DFT results

formula, symmetry, theory, bulk elastic modulus [GPa]
La6Rh3Au, P21/m, DFT (r2SCAN), 46
tetragonal La2ZnBi4, "P-4m2, tetragonal", DFT (r2SCAN), 54